First-principles data

* Zn$_{3}$PbSe$_{4}$ (Pm-3m, no. 221): DFT (LDA) (remark: doubtful: the cell and its end members may not have kept one structure) mixing enthalpy with respect to Fm-3m PbSe and Fm-3m ZnSe 109.2 meV atom⁻¹
* KHBr2 (P63/mmc): DFT (r2SCAN) conduction-band effective mass 0.44 m_e
* Ca$_{2}$Cu$_{2}$Sn (C2/c, no. 15): DFT (r2SCAN) cell parameter a 9.811 Å, b-axis lattice constant 5.628 Å, cell parameter along the c axis 8.166 Å, mass density 4.949 g/cm^3, ⟨d$_{NN}$⟩ 2.748 Å, angle β between the conventional lattice vectors a and c 104.0 degrees
* ordered Rb$_{0.2}$K$_{0.8}$F, (110) film, approximately 11 Å thick, {321} in cubic notation, with cesium replacing the outermost potassium: HISS electron affinity (EA) 0.6 eV
* InCrO$_{2}$ (R-3m, no. 166): DFT (r2SCAN) cell parameter a 3.000 Å, cell parameter along the c axis 19.50 Å, mass density 6.519 g/cm^3, ⟨d$_{NN}$⟩ 2.062 Å, minimum nearest-neighbour distance 1.999 Å
* MgZn$_{5}$S$_{5}$Se (R3m, no. 160), As$_\text{S}$ center (site 4 of 5), on 1 of 20 sublattice sites: hybrid DFT (HSE06) computed maximum gap around the Fermi energy 1.940 eV, computed electronic gap between occupied and empty levels 0.000 eV, net magnetic moment of the simulation cell (spin only) 1 Bohr magnetons, highest spin magnetic moment among all atomic sites 0.359 Bohr magnetons
* Sr$_{2}$Au$_{4}$AgSn$_{3}$ (P-4m2, no. 115), neutral v$_\text{Au}$ center (site 2 of 3), 30-atom supercell: hybrid DFT (HSE06) density of electronic states g(E) within roughly 0.4 eV on either side of the Fermi level 0.342 states/eV per atom
* CdHg$_{2}$Se$_{3}$(010) surface (Cc, no. 9), 13.0 Å thick: DFT (LDA) (remark: doubtful: it includes the strain energy of another functional's geometry) surface formation energy 0.4 J/m²
* MnNi2S6 (C2/m), sheet, 2 layers: HISS IP 6.2 eV
* YAg$_{7}$Al$_{5}$ (C2, no. 5), neutral Ag$_\text{Al}$ center (site 3 of 3), supercell size: 26 atoms, reference: pure elements: DFT (LDA) (remark: doubtful: it includes the strain energy of another functional's geometry) ΔE$_{f}$ 0.3 eV
* GeSi7 (P2/c), neutral Ge interstitial, 32-atom cell, Si-rich: DFT (LDA) (remark: doubtful: it includes the strain energy of another functional's geometry) ΔE$_{f}$ 3.2 eV
* Sr3InO (Pm-3m), Sn substituting for In, 1 in 7: vdW-DF2 (remark: doubtful: the average over energy may be far from the value at the Fermi level itself, and can even change the other way) density of electronic states g(E) within roughly 0.4 eV on either side of the Fermi level 0.635 states/eV per atom